First-principles data

Ba2Nb2O7 (space group C2/m), (110) surface, 12.4 Å film by HISS+SOC → theoretical direct band gap 6.286 eV
ZrMoSe4 (space group Cm) by HSE03 → theoretical direct band gap 0.474 eV
cadmium hexafluorozirconate (CdZrF6) (space group #225), (001) facet, 4.2-Å-thick slab by GW (G0W0@r2SCAN) → theoretical direct band gap 9.507 eV
AlB3N2P2 (space group #8), 2D slab, 2L by HSE12 → theoretical direct band gap 3.391 eV